With SevenNet-l3i5 (machine-learned potential), we obtain for Nb4WCr (P4/mmm) a bulk modulus B of 197 GPa.

Calculations on ordered Mg0.4Cd0.6Se (I-4m2) with r²SCAN+rVV10 yield a cell volume per atom of 27.4 Å³/atom.

Calculations on Zn3TeS2 (I212121) (+2% biaxial strain in the (001) plane) with PBEsol yield a cell volume per atom of 20.1 Å³/atom.

Calculations on Al2GaAs3 (Imm2) with MACE-MPA-0 (machine-learned potential) yield a cell volume per atom of 23.5 Å³/atom.